Mo((CH3)3CN)2(N(CH3)2)2 adsorbed on Mo(111) / r2SCAN+rVV10//rev-vdW-DF2 (remark: the same calculation in rev-vdW-DF2 missed its lab check on binding energies; some starts fell apart, so it may be short-lived) / adsorption Gibbs free energy ΔG<sub>ads</sub>(T, p) at T = 200 °C and p = 10 Pa, harmonic approximation -3.68 eV / adsorption Gibbs free energy ΔG<sub>ads</sub>(T, p) at T = 300 °C and p = 10 Pa, harmonic approximation -3.27 eV / adsorption Gibbs free energy ΔG<sub>ads</sub>(T, p) at T = 400 °C and p = 10 Pa, harmonic approximation -2.86 eV